DFT (r2SCAN) predicts that cubic NbVRe2 (space group Fm-3m) has a ΔHf of -0.34 eV per atom. PBEsol+D3 predicts that orthorhombic BaLaCuS2Te (space group Cmcm) has a ΔHf of -1.64 eV per atom. PET-OMat-S (machine-learned potential) gives cubic Ti2NiAg (space group Fm-3m) a ΔHf of -0.02 eV per atom. vdW-DF-cx gives orthorhombic TaNbRuN3 (space group Amm2) (remark: doubtful: it includes the strain energy of another functional's geometry) a ΔHf of -0.93 eV per atom. OFR2 predicts that NbSe (space group P-6m2) has a ΔHf of -0.66 eV per atom. vdW-DF-cx predicts that tetragonal SrHfNiAs2 (space group I-4m2) has a ΔHf of -0.88 eV per atom. MS1 predicts that cubic AgSF6 (space group Fm-3m) has a ΔHf of -1.24 eV per atom. DFT-PBEsol predicts that monoclinic Hg2Mg3ZnS6 (space group Cm) has a ΔHf of -0.90 eV per atom. DFT (r2SCAN) predicts that trigonal CGeSi4 (space group P3m1) has a ΔHf of 0.29 eV per atom. optB88-vdW gives Cu3TaS3Te (space group R3m) a ΔHf of -0.63 eV per atom. DFT (r2SCAN) predicts that cubic Cu7Co (space group Fm-3m) (remark: not the ground state) has a ΔHf of 0.06 eV per atom. hybrid DFT (HSE06) predicts that orthorhombic Zr2Ti2CoIrSi4 (space group C222) has a ΔHf of -0.78 eV per atom.